DFT results

We ran HSE06 on Ag4 As2 Sr1 in No. 166 and found that its volume per atom is 21.2 Å^3/atom.
We ran r2SCAN on Mo2 Ta1 Ti1 in No. 65 (fixed TaWMo2 cell) and found that its electron-phonon coupling strength λ is 0.888 and its electron mean free path λ (300 K) is 3.752 nm.